DFT results

Formula	Space group	System	Method	Remark	Result	lab value
Sm2Ti2O7	Fd-3m	-	HSE06	4f levels left out	calculated band gap 4.5 eV	band gap 3.5 eV
CuGa5Se8	P-42m	-	r2SCAN+rVV10	-	magnetic moment per atom 0.0 μB/atom	-
Li3AlTe3	No. 20	vacancy on the lithium sublattice	the study of a defect (r2SCAN+rVV10, against HSE06's band edges, with one trapped carrier's self-interaction removed)	-	defect formation enthalpy at mid-gap EF under the growth conditions most favourable to the defect -0.33 eV	-
KBe2F5	No. 150	-	r2SCAN+U ΔSCF, scaled to measurement	-	estimated E_abs (Eu²⁺, lowest 4f→5d) 3.10 eV	-
Mg3I5Cl	No. 157	-	r2SCAN+rVV10	-	E_form -1.4 eV per atom	-
marcasite-type RuSb2(001) surface	-	-	PBE	-	vacuum work function 4.3 eV	-
hexagonal Ti5Si3(10-10) surface	-	-	r2SCAN	-	surface energy per unit area 2.4 J/m2	-
BaPt(110) surface	No. 221	-	PBE	-	surface energy per unit area 0.5 J/m2	-
Si, doped with 10^20.3 cm⁻³ Ga, grown at 1200 °C	-	-	VASP (PBEsol with hybrid band edges)	-	log₁₀(p/cm⁻³) 20.30; acceptor level above the valence band maximum 0.0431 eV; dopant chemical potential relative to saturation 0.156 eV	-
α-BaZn2As2	-	-	r2SCAN+rVV10	-	E_form -0.8 eV per atom	-
KLaF4	No. 141	-	HSE06	-	calculated minimum direct band gap 9.25 eV	-
HeV10Si5	I422	no spin	r2SCAN	-	calculated band gap 0.0 eV	-
rutile TiO2	P42/mnm	-	HSE06	-	calculated band gap 3.4 eV	band gap 3.0 eV (rutile, bulk)
Rb3Cu3As2	P63mc	-	r2SCAN+rVV10	-	E_form -0.3 eV per atom	-
BaCaSiS4	Pnma	-	r2SCAN+U ΔSCF, scaled to measurement	-	estimated E_abs (Eu²⁺, lowest 4f→5d) 2.77 eV	-
TaTc(110) surface	No. 221	-	r2SCAN+rVV10	-	surface energy per unit area 3.6 J/m2	-